Calculated properties

Within r2SCAN meta-GGA, ZrTi3 [Pmmn, no. 59] is found to have a reflectance (450 nm) of 59 %, a reflectance (550 nm) of 60 %, a reflectance (633 nm) of 61 % and a reflectance (650 nm) of 61 %.